| Compound | Space group | Case | Functional | Remark | Result |
|---|---|---|---|---|---|
| Cu 6-mer on clean Ge(100) reconstructed p(2×2) with buckled dimers | - | - | r2SCAN+rVV10 | this method missed its lab check; reactions weren't searched for, so a lower one may exist | energy difference E(surface bonds broken) − E(lowest intact form) -0.50 eV |
| monoclinic hafnia | P2_1/c | (Sc_Hf–H_i) defect complex, lowest-energy configuration for each charge state | HSEsol | not checked against measurements | trap level E_t − E_v (+1/0) 0.28 eV; dε(+1/0)/dP, referenced to the VBM 0 meV/GPa; d(E_C − E_T)/dp, +1/0 level 11 meV/GPa |
| non-crystalline In2O3 | - | reaction In-O + HBr → In-Br + H-O of one molecule with one In-O bond, at one 2.24 Å bond picked for a low transition state, with the attacked In bonded to 5 O, and the leaving O to 4 In at angles of 97°, 101° and 135° to the bond, in the product | r2SCAN+rVV10 | a learned potential made the glass; other bonds change too; the molecule falls apart with no barrier | internuclear distance r between the attacked indium and the leaving oxygen 3.48 Å; In(attacked)–Br(molecule) distance 2.70 Å; distance between the Br of the molecule and the transferred H 2.07 Å; O(leaving)–H(transferred) distance 0.98 Å |
| hexagonal cobalt | P6_3/mmc | step running along [1-210] that results from misorientation towards (10-10) on the (10-11) surface, monolayer-high step on the unreconstructed (30-32) vicinal surface, 12.5 Å wide terraces with closely spaced top two planes, PBEsol minimum-energy edge termination with 8-fold coordinated Co as its least coordinated atom | GGA-PBEsol | such dipoles came out smaller than the few measured ones | step-edge dipole p_step per unit cell along the step (positive if the work function drops) 0.037 D |
| P-4m2 InAlP2 with 6.8×10²⁰ Sn atoms/cm³ occupying 6.25% of the In positions | - | ordered alloy, neutral dopants in a periodic supercell, undoped r2SCAN lattice parameters, without SOC | r²SCAN | not checked against measurements; its carriers are neither clearly free nor bound | valence-band shift ΔE_v relative to the undoped crystal, aligned at the host cores -0.032 eV; Bloch character retained by the valence band edge 99 %; tin character of the valence band edge 0.6 %; VBM spin splitting (minority − majority) 0.006 eV; change in CBM energy due to doping, with the host atom cores as reference -0.064 eV; fraction of spectral weight preserved at the conduction band edge 99 % |
| Ta | Im-3m | Co on Ta's site at the 1/2⟨111⟩ edge dislocation, Burgers vector 1/2⟨111⟩, line along ⟨112⟩, glide plane (110), one defect per 8.0 Å of line | GGA-PBEsol | the same calculation in r2SCAN missed its lab check | segregation energy to the dislocation, sign chosen so that positive means attraction 0.90 eV |
| amorphous Si3N4 slab bearing 4.3 NH2 and 4.3 NH per square nanometer of surface | - | etch step (*N)3SiF + HF(g) + HF(g) → (*N)2SiF2 + *NH + HF(g) (HF breaking the Si-N back bond, with a second HF as the proton's relay), Si site with initial bond lengths Si-F 1.60 Å and Si-N 1.73, 1.76, 1.78 Å, breaking the 1.78 Å bond, 1.16 nm² cell | HSE06-D3(BJ)//r2SCAN+rVV10 | not checked against measurements; its edge-sharing tetrahedra may be unusually reactive; one patch of a glass that a learned potential made; one site of one small amorphous model; the surface is metastable, as it has a lower form | reaction energy from separated reactants to separated products -1.93 eV; reaction energy from separated reactants to adsorbed products -2.33 eV; desorption energy of the gas-phase product 0.40 eV |
| cubic yttria | Ia-3 | (Hf_Y–Si_Y) defect complex, charge 0, on the Y site with 6 O at 2.25 to 2.33 Å, atom: Hf with 6 O at 2.03 to 2.23 Å, part of the defect | r2SCAN ΔSCF | such values missed their lab check, which had only other elements; the frozen core may make Hf's shifts 10 to 20% too large | Hf 4f core-level shift with respect to Hf_Y in the +1 charge state -0.60 eV; initial-state contribution to the Hf 4f core-level shift relative to substitutional Hf on the Y site in charge state +1 -0.61 eV; final-state contribution to the Hf 4f core-level shift relative to Hf on the Y site in charge state +1 0.01 eV |
| 4H-SiC | P63mc | B on Si's site next to Mg on Si's site, on the quasi-cubic site of Si and the quasi-cubic site of Si, net spin 1 μB at charge -2 and 0 μB at charge -3, in a metastable form at charge -3 | HSE06 + one-dimensional multiphonon theory | the pair isn't bound at some charges; such values missed their lab check badly, and real capture can be far faster | direct NMP electron capture cross section, 300 K, charge state -2 1.3e-20 cm²; direct NMP electron capture cross section, 150 K, charge state -2 9.3e-22 cm²; direct NMP electron capture cross section, 450 K, charge state -2 5.3e-20 cm²; direct multiphonon rate coefficient for electron capture at room temperature into the defect with initial charge q = -2 2.5e-13 cm³/s; apparent activation energy for thermally activated electron capture, from σ_n(T) near 300 K, capture at charge -2 0.09 eV |
| hexagonal lanthana | P-3m1 | (Hf_La–Hf_La) defect complex, charge 0, on the O site with 4 La at 2.37 to 2.45 Å, atom: O with 2 Hf at 2.10 to 2.13 Å and 2 La at 2.48 to 2.49 Å, 2.1 Å from the defect | HSE06 ΔSCF on r2SCAN geometries | such values missed their lab check | O 1s XPS chemical shift vs. the equivalent site in the defect-free crystal 0.39 eV; O 1s binding energy minus its site-averaged value in the defect-free lattice 0.53 eV |
| Pd | Fm-3m | P trapped at a vacancy, vacancies in equilibrium, under 1 bar of P2, if no compound forms | r²SCAN | not checked against measurements; run without spin, though r2SCAN would give the crystal moments; beyond the dilute limit, so only a formal value | common logarithm of the equilibrium P-to-host atom ratio in solid solution at 100 °C 23.0; common logarithm of the equilibrium P-to-host atom ratio in solid solution at 400 °C 11.4; common logarithm of the equilibrium P-to-host atom ratio in solid solution at 800 °C 6.0 |
| (CH3)2NNH2 adsorbed on Ru(0001) precovered with 3.1 Me-amd per nm² | - | 1.59 nm² cell, Me-amd: N,N'-dimethylacetamidinate | optB88-vdW//rev-vdW-DF2 | the same calculation in rev-vdW-DF2 missed its lab check on clean surfaces | adsorption energy E_ads (negative = bound) -0.43 eV |
| a-Ga-Zn-O (cation ratio Ga:Zn = 1:5) | - | Ga atom (bonded to 4 O; 3.70 Å from the defect) at interstitial H (charge -1; as H on metal; nearest metals Zn at 1.6 Å, Zn at 1.7 Å, Zn at 2.5 Å, Zn at 3.0 Å and Ga at 3.0 Å) | r²SCAN | such values missed their lab check; a learned potential made the glass; usually not the lowest form at this charge; includes a lasting rearrangement of the glass | gallium-71 quadrupolar coupling C_Q -12.6 MHz; EFG asymmetry parameter η 0.42 |
| hexagonal boron nitride | - | point defect Mg_B, at the measured lattice, charge 0, spin 1/2, about C1 symmetry, nucleus: Mg with 4 N at 1.90 to 2.17 Å, part of the defect, 1.99 Å from the atom with the most spin | PBEsol on HSE06 geometries | - | magnesium-25 quadrupole coupling constant eQV_zz/h 9.41 MHz; spin-up minus spin-down electron count in the atom's Voronoi cell 0.007 electrons |
| gaseous MoCl2Br3 | - | name: tribromodichloromolybdenum | G0W0@ωB97X-D3(BJ)//ωB97X-D3(BJ) | not checked against measurements | ionisation energy of occupied level 1, counted from the highest, degenerate levels grouped 9.3 eV; ionisation energy of occupied level 2, counted from the highest, degenerate levels grouped 9.8 eV; ionisation energy of occupied level 3, counted from the highest, degenerate levels grouped 10.4 eV; ionisation energy of occupied level 4, counted from the highest, degenerate levels grouped 10.6 eV; ionisation energy of occupied level 5, counted from the highest, degenerate levels grouped 10.9 eV; ionisation energy of occupied level 6, counted from the highest, degenerate levels grouped 11.2 eV |
| CCHCH2CHCCHCO* → CHCCHCH2CHC* + CO* on Pt(111) | - | - | harmonic transition-state theory on rev-vdW-DF2 | this method missed its lab check on barriers | log₁₀ of the forward rate constant k_f (s⁻¹) at 200 °C 2.6; log₁₀ of the forward rate constant k_f (s⁻¹) at 300 °C 4.6; log₁₀ of the forward rate constant k_f (s⁻¹) at 400 °C 6.0; log₁₀(k_−1/s⁻¹), reverse step, per site with θ = 1 for each reacting adsorbate, T = 300 °C 1.0 |
| bare NiSi(010), in the setting Pnma, whose b is the shortest axis | - | surface Si atom (bonded to 4 Ni and Si, and to C of the adsorbate; 0.1 Å above the adsorbate-free surface's top heavy atom) beside adsorbed MgCp2 (with a ligand detached from its metal), coverage 0.89 per nm² | r2SCAN ΔSCF on r2SCAN+rVV10 geometries | its lab check passed, but had no case like this; the thin slab distorts; the surface is metastable, as it has a lower form; partly dissociated, with a bond stretched by over 18%; at best metastable, as a reacted form is lower | binding energy offset of the silicon 2p3/2 photoemission peak from the substrate's own peak 0.03 eV; initial-state component of the Si 2p3/2 binding energy shift with respect to the substrate line 0.08 eV; relaxation contribution to the Si 2p3/2 chemical shift with respect to the substrate peak -0.05 eV |
| cluster of 2 Ag atoms on Mo(110) precovered with 0.5 ML of O at threefold sites in a (2×1) pattern | - | most stable configuration found, no reaction with the surface | GGA-PBEsol | the same calculation in r2SCAN+rVV10 missed its lab check; rests on an intact structure that is metastable against reacting with the surface | energy released per atom when isolated adatoms aggregate into the cluster (positive if exothermic) 0.14 eV; E_detach (one atom to an isolated adatom) 0.28 eV; energy per atom relative to the bulk metal 0.61 eV; cohesive energy per atom of the adsorbed cluster, including its bonding to the surface, vs. free atoms (positive = bound) 2.47 eV |
| aluminum nitride | - | (C_N–Mg_Al) defect complex, defect charge -1, electron spin 1/2, point symmetry close to C_3v | PBEsol on HSE06 geometries | - | total spin population on the Al atoms 0.06 electrons; total spin population on the C atoms 0.61 electrons; total spin population on the Mg atoms 0.07 electrons; total spin population on the N atoms 0.25 electrons |
| aqueous cleavage of the Si-Ge bond of SiH2-Ge on an edge of a ten-atom cage cut from silicon and capped with H, as on a (100) face, with Si elsewhere (a cluster model of SiGe) by HF | - | associative attack at 1 molar etchant, with 3 more water molecules included explicitly | r2SCAN-D4/SMD//B3LYP-D4 | this method missed its lab check; the change with temperature is unreliable; rough, as its top isn't a saddle; ωB97M-V's barriers for Ge and SiGe are far above those from measured etch rates | log10 of the reaction rate per bond in 1/s from the Eyring equation at 80 °C with 1 M etchant -2.7 |
| amorphous SiO2 film on amorphous InGaZnO4 | - | In atom (bonded to 5 O at 2.01 to 2.15 Å; 3.8 Å from the defect's centre; 4.8 Å into the amorphous InGaZnO4 from the interface) at interstitial O (charge 0; 3.2 Å into the amorphous InGaZnO4 from the interface) in a stack | HSE | one small model of the interface; includes a wider rearrangement of the stack | ground-state In partial charge from intrinsic atomic orbitals 1.17 e |
| non-crystalline In–Ga–Zn oxide with [In]:[Ga]:[Zn] = 1:1:2 | - | Zn atom (bonded to 3 O and 1 H; to 4 O without the defect; 1.96 Å from the defect) at an O vacancy holding two H (charge +2; as one H on metal and a hydroxyl; the missing O was bonded to 1 Ga and 2 Zn; nearest metals Ga at 1.9 Å, Zn at 2.0 Å, Zn at 2.5 Å, Ga at 3.3 Å and Zn at 3.4 Å) | r²SCAN | not checked against measurements; a learned potential made the glass; without the cell's charged background, about 0.2 eV higher per unit of positive charge; with the core hole its sign may differ | initial-state Zn 1s core-level binding energy shift relative to the Zn average in the defect-free film 0.58 eV; initial-state zinc 1s core-electron binding energy minus that of the same atom without the defect 1.02 eV |
| RhO(CH2CHCHCH2)* → RhO* + CH2CHCHCH2* on Rh(100) | - | - | optB88-vdW//rev-vdW-DF2 | this method puts whole depositions too far uphill | energy change of the surface reaction, each species adsorbed on its own -0.05 eV |
| disilicon dinitride oxide | - | O primary knock-on atom (PKA), sinoite (c < b < a), bonded to 2 Si, 200-atom model, 0 K, kick ~3° from a bond line, into that neighbour, 3° from aiming at a bonded neighbour, 84° off c, trajectory line 0.1 Å from the Si atom 1.6 Å ahead, 51.4 eV knock-on, one trajectory | RPBE on r2SCAN geometries | not checked against measurements | stored energy of the relaxed damage 19.83 eV |